DFT results

Within harmonic transition-state theory on rev-vdW-DF2, the dissociation of adsorbed N2O into adsorbed NO and N on Ru(0001) (remark: this method missed its lab check on barriers) is found to have a log10(k_1/s⁻¹), forward step, T = 200 °C of 12.2, a log10(k_1/s⁻¹), forward step, T = 300 °C of 12.3, a log10(k_1/s⁻¹), forward step, T = 400 °C of 12.4, a log10 of the reverse rate coefficient in s⁻¹ per surface site at 300 °C, for unit coverages of the reacting species of -6.7 and a log10 of the reactive sticking probability at 300 °C of 0.0.